Formula	Space group	Case	Method	Remark	Calculated band gap E_g [eV]
Pd5Al6	C2/m	-	vdW-DF3-opt1	-	0.0
Ru2PtNi (11-20) surface	R3m	film 4.0 angstroms in thickness	r2SCAN	-	0.0
CoNiTe4	C2/m	-	AM05	-	0.0
KRbZrCl4Br2	I-4	-	HSE06	-	4.6
Hf2NiGeSi	-	(010)-oriented slab, approximately 8 Å thick, indexed in the ordered unit cell, with V on the outermost Ge sites	HSE06	-	0.0
HfVW2O10	Cm	-	r2SCAN	-	0.0
RbCdInCl6	P312	-	HSE06	-	5.0
Mo3MnGa2C2 (11-20) surface	P3m1	film 6.0 angstroms in thickness	PBEsol	-	0.0
Rb2N3I (100) surface	P4/mbm	film 15.5 angstroms in thickness	HSE06	-	4.9
Co2Ga2Sn (0001) surface	P-3m1	film 14.6 angstroms in thickness	mBEEF	-	0.0
ScSeCl	Pmmn	-	EV93	-	1.7
Hf2Zr3Rh3 (100) surface	Immm	film 5.1 angstroms in thickness	HSE06	-	0.0
TiNb2Ru3	P4/mmm	-	LDA	-	0.0
CsKAgSb	Ama2	-	PBEsol	-	1.3
PbCuF4 (010) surface	C2/m	film 5.7 angstroms in thickness	HSE06	doubtful: the cells may differ in a second way, such as a distortion that only some of them made, so their differences needn't come from the stated change	4.2
SrMg2Zn2In2 (11-20) surface	R-3m	film 11.5 angstroms in thickness	PBEsol	-	0.0